Within r²SCAN+rVV10, AsTeI (P3m1, no. 156) is found to have an energy barrier for interlayer sliding of 2.00 meV Å⁻² and an interlayer slip barrier (harder-to-shear interface if there are two) of 2.00 meV Å⁻².
Within optB86b-vdW, the (112) surface of Cs2GeI4 (I4/mmm) is found to have an E_surf of 0.23 J/m².
Within r²SCAN+rVV10, Ca2CdN2 (I4/mmm, no. 139) is found to have a magnetic moment per atom of 0.00 μB/atom.
Within DFT-r2SCAN, the (103) surface of ThRu2P2 (I4/mmm) is found to have an E_surf of 1.21 J/m².